Simulation summary

We ran r2SCAN on C_Si near the 4H-SiC(11-20)/SiO2 interface (0.9 Å into the 4H-SiC from interface 1) (remark: one site in one model; one charge is only metastable; the same calculation in HSE06 missed its lab check) and found that its position of the +1/0 charge transition level relative to the valence-band maximum of 4H-SiC is -0.50 eV and its position of the -1/-2 charge transition level relative to the valence-band maximum of 4H-SiC is 3.04 eV.